Task: estimate the rev-vdW-DF2 result for the band of the N-C stretch of CH3 bonded to N (mixed with the N-C stretch of CH2 bonded to C and N; rock of CH3 bonded to C; the highest in wavenumber of 3 such; one mode per cell) at the reacting site after the step Hf(NEtMe)4 → Hf(NEtMe)3* + NEtMe* on bare p(2x2) Ge(100) slab with buckled Ge–Ge dimers (1.3 nm² surface cell) (remark: the product may have lower forms).
Answer: harmonic vibrational frequency 1175 cm-1